hydrogen-terminated germanium (111) with one Ge-H bond per top-layer atom, etch step (*Ge)SiCl3 + HF(g) + H2O(g) → *GeH + H2O(g) + SiCl3F(g) (HF breaking the last Si-Ge back bond, with H2O as the proton's relay), in-plane cell area of 1.25 nm² / r2SCAN+rVV10 / equilibrium length of the product's new Ge-H bond 1.54 angstrom